- garnet-type Ga$_3$Na$_3$Te$_2$O$_{12}$, (1 1 0) facet: DFT-r2SCAN (remark: may be polar) E$_{surf}$ 1.57 J/m^2
- orthoferrite TmFeO$_3$: r2SCAN+U+rVV10 heat of formation -2.95 eV per atom
- TaNa$_2$RbO$_4$ [I$\bar{4}$2m]: DFT-r2SCAN κ$_L$ along the highest-κ direction at room temperature (r2SCAN, BTE) 3.15 W/(m K)
- C14 Mn$_2$Ti: r2SCAN+DMFT at 600 K with a fixed double counting, paramagnetic, from the conductivity under 0.5 eV plasma energy from the DMFT conductivity integrated up to 0.5 eV 4.21 eV